* 21H-SiC, -1.5% equibiaxial strain in (0001): PBEsol lowest optical-branch frequency at the BZ center (negative for an imaginary mode) 43.82 cm^-1, mean electronic dielectric constant ε∞ 7.112, n∞ (orientational average) 2.667, signed birefringence (nε − nω) 0.066 [measured: unstrained SiC (phase not stated): electronic permittivity = 6.7 (table mostly at 300 K), size of the birefringence = 0.043 (visible); unstrained SiC (wurtzite, P63mc): refractive index = 2.648 (at 589.5 nm)]
* Rh8AgAu (P2/m): PBEsol lowest optical-branch frequency at the BZ center (negative for an imaginary mode) 64.71 cm^-1
* WCo2Cu (I4/mmm): PBEsol lowest optical-branch frequency at the BZ center (negative for an imaginary mode) 148.8 cm^-1
* Ni2NbV3 (P4/mmm): r²SCAN lowest optical-branch frequency at the BZ center (negative for an imaginary mode) 87.49 cm^-1
* Hg2PdMg4 (R-3m): BEEF-vdW lowest optical-branch frequency at the BZ center (negative for an imaginary mode) 41.72 cm^-1
* Li3FrS2 (P-3m1): vdW-DF2 lowest optical-branch frequency at the BZ center (negative for an imaginary mode) -36.69 cm^-1
* NbCs3O4 (I-42m): PBEsol lowest optical-branch frequency at the BZ center (negative for an imaginary mode) 35.99 cm^-1, mean electronic dielectric constant ε∞ 2.930, n∞ (orientational average) 1.712, signed birefringence (nε − nω) 0.003
* Al3Se2S (P3m1): PET-OMat-S+D3(BJ) (machine-learned potential) lowest optical-branch frequency at the BZ center (negative for an imaginary mode) 18.09 cm^-1
* Sn6AgCo (R-3): SevenNet-0 (machine-learned potential) lowest optical-branch frequency at the BZ center (negative for an imaginary mode) 35.95 cm^-1
* Co12Mo2WAl (P-6m2): PET-OMat-S (machine-learned potential) lowest optical-branch frequency at the BZ center (negative for an imaginary mode) 105.5 cm^-1
* ZnHg5S4Te2 (P3m1): PET-MAD-S 1.6+D3(BJ) (machine-learned potential) lowest optical-branch frequency at the BZ center (negative for an imaginary mode) 14.56 cm^-1
* PbAg2GeO4 (P-6m2): PET-OMat-S (machine-learned potential) lowest optical-branch frequency at the BZ center (negative for an imaginary mode) -154.5 cm^-1
* AlAuSe2 (R-3m): PET-OMAD-S (machine-learned potential) lowest optical-branch frequency at the BZ center (negative for an imaginary mode) 72.57 cm^-1
* GaNiW4S8 (F-43m): r²SCAN lowest optical-branch frequency at the BZ center (negative for an imaginary mode) 111.0 cm^-1
* InMnHf2 (P4/mmm): vdW-DF2 lowest optical-branch frequency at the BZ center (negative for an imaginary mode) 62.04 cm^-1
* InZn2Rh3 (P4/mmm): SevenNet-0 (machine-learned potential) lowest optical-branch frequency at the BZ center (negative for an imaginary mode) 83.19 cm^-1